Computed values

Formula; Symmetry; System; Functional; Remark; Result
Al7BN8; Cm; Re on B's site, an ordered alloy; HSE06 hybrid DFT; -; "zero-phonon line (ZPL) for hole capture at q = 0 2.87 eV; reorganisation energy λ for hole capture by a centre of charge 0 0.69 eV; ⟨ħω⟩ (h⁺ capture, initial q = 0) 85 meV; lower bound on the Huang–Rhys factor S for hole capture in charge state 0 8.1; classical barrier height Eb for nonradiative h⁺ capture at q = 0 1.72 eV; photoluminescence peak energy for radiative recombination of a valence-band hole with the defect in charge state 0 2.18 eV"
the gas-phase protolysis Ga(CH3)3 + (CH3)2NNH2 → Ga(CH3N(CH3)NH)(CH3)2 + CH4; -; -; r²SCAN-D4//ωB97X-D3(BJ); the same calculation in ωB97M-V missed its lab check on activation energies; H(TS) − H(separated reactants) at 298 K on the singlet (S = 0) surface 36.3 kJ/mol
N2H4* → NH2NH* + H* on Rh(111) at a MeCp precoverage of 1.9 nm⁻²; -; surface cell area 1.57 nm²; RPBE//rev-vdW-DF2; the clean surface's cell may differ in width; change in apparent activation energy relative to the clean surface, both measured from the gas phase 0.48 eV
F2 adsorbed on amorphous HfO2 with 6.7 F per nm²; -; molecularly adsorbed at 0.84 per nm²; r²SCAN+rVV10; "partly dissociated, with a bond stretched by over 18%; one small patch, and a learned potential made the glass; the surface is metastable, as it has a lower form; at best metastable, as a reacted form is lower in r2SCAN+rVV10"; "surface preparation energy (distortion to the adsorption geometry) 0.30 eV; adsorbate preparation energy 0.77 eV; adsorbate-slab interaction energy, excluding deformation energies -1.57 eV; nonlocal dispersion contribution to the adsorption energy -0.14 eV; ΔE_ZPE on adsorption 0.03 eV; ω_max of the adsorbate (harmonic) 487 cm-1"
monoclinic zirconia; P21/c; yttrium replacing zirconium neighboring fluorine replacing oxygen, charge 0, on the O site with 3 Zr at 2.05 to 2.16 Å, atom: F with 2 Zr at 2.13 to 2.27 Å, 1 Y at 2.24 Å and 4 O at 2.51 to 2.76 Å, part of the defect; PBEsol ΔSCF on r²SCAN geometries; such values missed their lab check, which had only other elements; F 1s XPS chemical shift vs. F on the O site (q = +1) -0.22 eV
the reaction Ir(CH2CHCH2)(CO)3* → Ir(CO)3* + CH2CHCH2* on Ir(211) precovered with 7.7 NH per nm²; -; 1.82 nm² cell; harmonic transition-state theory on r²SCAN+rVV10//rev-vdW-DF2; "the same calculation in rev-vdW-DF2 missed its lab check on clean surfaces' barriers; the barrier may be far too high, as the path may not begin at the reactant's lowest pose; may be too fast, as any rise to the separated fragments isn't counted"; log10 of the unblocked reaction probability per gas-surface encounter at 300 °C (no blocking by the layer) 0.0
an O vacancy near the interface of Al2O3/SiO2 on Si(001); -; 2.6 Å into the amorphous SiO2 from interface 4, the lower (001) face of Si against SiO2, at a site bonded to 2 Si; r2SCAN meta-GGA; "one site in one model; a metastable level in HSE06; the defect moves or rebonds away from this site; the same calculation in HSE06 missed its lab check"; ε(+2/+1) − E_VBM, Si 0.17 eV
a-SiO2 surface, OH coverage 4.1 nm⁻²; -; etch step (*O)2SiF2 + HF(g) → (*O)SiF3 + *OH (HF breaking the Si-O back bond), one Si at the site coordinated before the step to F at 1.58 and 1.58 Å and O at 1.59 and 1.61 Å, 1.45 nm² simulation cell; transition-state theory on r²SCAN+rVV10; "this method missed its lab check on barriers; one patch of a glass that a learned potential made; one site of one small amorphous model; the surface is metastable, as it has a lower form"; "log10 of the rate coefficient in s⁻¹ for crossing the activation barrier from the adsorbed state, 25 °C -4.4; log10 of the rate coefficient in s⁻¹ for crossing the activation barrier from the adsorbed state, 250 °C 2.7; log10 of the rate coefficient in s⁻¹ for crossing the activation barrier from the adsorbed state, 600 °C 6.5"